DFT results

V3MoB4 (space group Pm) | LDA (remark: doubtful: it includes the strain energy of another functional's geometry) | energy of mixing from VB and MoB in the Pnma structure: -14.68 meV/atom